Compound	Symmetry	Theory	Result	experiment
orthorhombic titanium chromium palladium germanide Ti₃Cr₂PdGe₃	#38	r²SCAN	volume 15.2 Å³ per atom	-
orthorhombic As1 Ba2 F1 O4	#57	r²SCAN	volume 17.9 Å³ per atom	-
tetragonal copper cobalt selenide Cu₃Co₂Se₄	#111	r²SCAN	formation energy -0.20 eV per atom	-
orthorhombic Au1 O6 Sb1 Zn2	#24	r2SCAN+rVV10	formation energy -1.22 eV per atom	-
PdAuIn2	Fm-3m	r2SCAN+rVV10	bulk modulus 120 GPa	-
cubic lithium vanadium oxide LiV₂O₄	#227	r²SCAN	shear modulus 68 GPa; Young's modulus 179 GPa	-
trigonal zirconium molybdenum selenide Zr₃Mo₄Se₁₄	#149	r2SCAN+rVV10	volume 23.8 Å³ per atom	-
NaCl-type lithium iodide	-	r2SCAN+rVV10	formation energy -1.36 eV per atom	formation enthalpy = -1.4 eV/atom (cubic)